1. Sn2Au2O3 (space group Pm, No. 6): r2SCAN+rVV10 formation enthalpy -1.23 eV per atom
2. Sb2B3N3Te3 (space group P321, No. 150): r2SCAN+rVV10 bulk elastic modulus 56 GPa
3. AlSrC2 (space group C2/m, No. 12): r²SCAN mass density 3.70 g cm⁻³, cohesive energy E_c 5.24 eV per atom
4. V9AgY2S18 (space group C2/m, No. 12): r²SCAN formation enthalpy -1.30 eV per atom